Task: estimate the HSE06-D3//r²SCAN+rVV10 result for SiF2 on the (0001) face of low-quartz SiO2 bearing 9.7 geminal silanol groups per nm² (molecular adsorption, coverage 0.70 nm⁻²) (remark: the same calculation in r2SCAN+rVV10 missed its lab check).
Answer: adsorption energy (negative if bound) -0.68 eV

Q: What does RPBE-D3//r²SCAN+rVV10 give for adsorbed SiBr4 on a fluorinated monoclinic HfO2 (-111) surface carrying 18.3 F atoms per nm² (molecular adsorption, coverage 0.76 nm⁻²) (remark: not checked against measurements; the surface is metastable, as it has a lower form)?
A: The adsorption energy (negative if bound) is -0.44 eV.

Q: What does HSE06-D3//r²SCAN+rVV10 give for BCl3 adsorbed on Si(110)-(1×1)-H with monolayer H termination of the top Si atoms (molecular adsorption, coverage 0.80 nm⁻²) (remark: not checked against measurements)?
A: The adsorption energy (negative if bound) is -0.36 eV.

Task: estimate the r²SCAN+rVV10 result for RuO4 on O-precovered Mo(110) (half monolayer, threefold hollows, 2×1 periodicity) (molecular adsorption, coverage 0.89 nm⁻²) (remark: not checked against measurements; partly dissociated, with a bond stretched by over 18%; at best metastable, as a reacted form is lower in r2SCAN+rVV10; a bond of the surface opens).
Answer: adsorption energy (negative if bound) -6.68 eV

Q: What does RPBE-D3//r²SCAN+rVV10 give for HNEt2 adsorbed on amorphous Al2O3 with 7.2 OH per nm² (molecular adsorption, coverage 0.90 nm⁻²) (remark: not checked against measurements; one small patch, and a learned potential made the glass; the surface is metastable, as it has a lower form)?
A: The adsorption energy (negative if bound) is -1.39 eV.